Simulation summary

| crystal | symmetry | theory | result |
|---|---|---|---|
| K3(B12H12)I | R-3m, rhombohedral | r2SCAN meta-GGA | mean atoms-in-molecules (AIM) basin volume for K 22.7 Å³; mean atoms-in-molecules (AIM) basin volume for B 6.8 Å³; mean atoms-in-molecules (AIM) basin volume for H 11.1 Å³; mean atoms-in-molecules (AIM) basin volume for I 51.6 Å³ |
| BiCuMgS3 | P21/m | r2SCAN meta-GGA | mean atoms-in-molecules (AIM) basin volume for Bi 21.5 Å³; mean atoms-in-molecules (AIM) basin volume for Cu 12.0 Å³; mean atoms-in-molecules (AIM) basin volume for Mg 5.8 Å³; mean atoms-in-molecules (AIM) basin volume for S 26.9 Å³ |
| C10H5IO3 | P-1, triclinic | r2SCAN+rVV10 | mean atoms-in-molecules (AIM) basin volume for C 9.2 Å³; mean atoms-in-molecules (AIM) basin volume for H 6.0 Å³; mean atoms-in-molecules (AIM) basin volume for O 16.6 Å³; mean atoms-in-molecules (AIM) basin volume for I 41.8 Å³ |
| HgCo2Cl6 | C2/c, monoclinic | r2SCAN+U+rVV10 | mean atoms-in-molecules (AIM) basin volume for Hg 21.4 Å³; mean atoms-in-molecules (AIM) basin volume for Co 12.8 Å³; mean atoms-in-molecules (AIM) basin volume for Cl 29.7 Å³ |
| SrRh2Sb | R-3m, rhombohedral | r2SCAN meta-GGA | mean atoms-in-molecules (AIM) basin volume for Sr 20.1 Å³; mean atoms-in-molecules (AIM) basin volume for Rh 23.2 Å³; mean atoms-in-molecules (AIM) basin volume for Sb 26.1 Å³ |
| Ca2RuP4 | P21/c | r2SCAN meta-GGA | mean atoms-in-molecules (AIM) basin volume for Ca 13.7 Å³; mean atoms-in-molecules (AIM) basin volume for Ru 16.3 Å³; mean atoms-in-molecules (AIM) basin volume for P 22.9 Å³ |
| CaYNi4Sn2 | P-6m2 | r2SCAN meta-GGA | mean atoms-in-molecules (AIM) basin volume for Ca 14.2 Å³; mean atoms-in-molecules (AIM) basin volume for Y 15.5 Å³; mean atoms-in-molecules (AIM) basin volume for Ni 17.6 Å³; mean atoms-in-molecules (AIM) basin volume for Sn 24.1 Å³ |
| Sc4Pd2CuAl | R-3m, rhombohedral | r2SCAN meta-GGA | mean atoms-in-molecules (AIM) basin volume for Sc 11.5 Å³; mean atoms-in-molecules (AIM) basin volume for Pd 27.2 Å³; mean atoms-in-molecules (AIM) basin volume for Cu 22.3 Å³; mean atoms-in-molecules (AIM) basin volume for Al 22.2 Å³ |